First-principles data

r2SCAN on r2SCAN+rVV10 geometries predicts that a surface Ru atom (bonded to 6 Al and 4 Ru, and to C of the adsorbate; 0.1 Å above the adsorbate-free surface's top heavy atom; one of 2 alike) beside intact adsorbed CF2 on bare (110) face of RuAl (adsorbate coverage of 1.00 per nm²) (remark: at best metastable, as a reacted form is lower) has a Bader charge of Ru (ground state) of -1.30 e and a Bader charge of Ru (with the core hole, counting its charge) of -1.25 e.
r2SCAN on r2SCAN+rVV10 geometries gives a surface Ru atom (bonded to H and 9 Ru, and to C of the adsorbate; 1.1 Å below the adsorbate-free surface's top heavy atom) beside intact adsorbed CoCp2 on Ru(0001)-(2×2) with 0.25 ML of O in hcp sites (adsorbate coverage of 0.99 per nm²) a Bader charge of Ru (ground state) of 0.03 e and a Bader charge of Ru (with the core hole, counting its charge) of -0.26 e.